DFT results

Calculations on the (110) facet of Mg-Sc-Zr-Ir compound MgScZrIr (F-43m) (4.7 Å film) with r2SCAN+D3(BJ)-ATM yield a surface energy of 1.46 J/m².

Calculations on the (001) facet of Y-Al compound YAl (Cmcm) (11.0 Å film) with r2SCAN (remark: doubtful: it includes the strain energy of another functional's geometry) yield a surface energy of 1.18 J/m².

With mBEEF, we obtain for the (100) facet of Zr-Ag compound Zr2Ag3 (P4/nmm) (5.2 Å film) (remark: doubtful: it includes the strain energy of another functional's geometry) a surface energy of 1.48 J/m².

With HSE06, we obtain for the (010) facet of Au-Ag-Al compound Au8Ag3Al2 (Cmmm) (7.5 Å film) (remark: doubtful: it includes the strain energy of another functional's geometry) a surface energy of 1.08 J/m².

Calculations on ordered In0.75Ga0.25As0.25Sb0.75(11-20) surface (R3m) (6.7 Å film) with r2SCAN yield a surface energy of 0.49 J/m².

With PET-OMAD-S (machine-learned potential), we obtain for the (010) surface of Y2PtGa2 (C2/m) (4.3 Å film) a surface energy of 1.39 J/m².

Calculations on calcium titanium trioxide(10-11) surface (R-3) (13.1 Å film) with r2SCAN yield a surface energy of 1.09 J/m².

Calculations on the (11-20) facet of Au-Ag compound Au3Ag (P-6m2) (8.6 Å film) with EAM (force field) yield a surface energy of 1.10 J/m².